Computed values

When a surface Ti atom (bonded to 5 O and H; 0.8 Å below the adsorbate-free surface's top heavy atom) beside intact adsorbed SiHMe3 on bare, unpassivated (101) surface of the anatase polymorph of TiO2 (surface concentration Γ = 0.86 nm⁻²) is calculated with r²SCAN ΔSCF on r²SCAN+rVV10 geometries (remark: its lab check passed, but had no case like this; less sure for a transition metal in a compound), the ΔEB(Ti 2p3/2) relative to the substrate line is -0.12 eV, the initial-state Ti 2p3/2 chemical shift referenced to the substrate signal is -0.31 eV and the ΔBE_final(Ti 2p3/2) vs. substrate peak is 0.19 eV.